Simulation summary

clean Co(0001), C atom (in C5MoO5; bonded to O and Mo, and to 2 Co of the surface) of the adsorbed product of the step Mo(CO)6 → Mo(CO)5* + CO*, adsorption density 1.19 nm⁻²; r²SCAN ΔSCF on r²SCAN+rVV10 geometries (remark: its lab check passed, but had no case like this; the product may have lower forms); binding energy of the C 1s photoemission line (zero at the Fermi level, calibrated using one measured line): 285.50 eV
bare, unpassivated NiSi(010) (space group No. 62, Pnma setting, b shortest), C atom (bonded to O and Co) of intact adsorbed CoCp(CO)2, adsorption density 0.89 nm⁻²; r²SCAN ΔSCF on r²SCAN+rVV10 geometries (remark: its lab check passed, but had no case like this; the thin slab distorts; the surface is metastable, as it has a lower form; partly dissociated, with a bond stretched by over 18%); binding energy of the C 1s photoemission line (zero at the Fermi level, calibrated using one measured line): 285.88 eV